DFT results

Formula, Case, Functional, Remark, Log10 of the forward rate constant in s⁻¹ (200 °C), Log10 of the forward rate constant in s⁻¹ (300 °C), Log10 of the forward rate constant in s⁻¹ (400 °C), "Log10 of the backward rate constant in s⁻¹ (300 °C, per site at unit coverages)", "Log10 of the reaction probability per collision from the gas (300 °C, if the layer doesn't block it)"
MoOF4(a) → MoF4(a) + O(a) on the Mo(110) surface with a preadsorbed oxygen density of 8.0 atoms/nm², simulation cell of 1.12 nm² in the surface plane, harmonic transition-state theory on rev-vdW-DF2, "this method missed its lab check on clean surfaces' barriers; the layer rearranges into a higher form than its reference, and a lower one may exist", 12.2, 12.3, 12.4, 6.1, 0.0